Calculated properties

| Compound | Theory | Remark | Activation energy of Na's diffusion with 2% of its sites empty, in dynamics under a potential corrected by DFT [eV] |
|---|---|---|---|
| monoclinic Cl6Na3Y | PET-MAD corrected by r²SCAN+rVV10, by classical dynamics | the mean slope of a curved Arrhenius plot | 0.49 |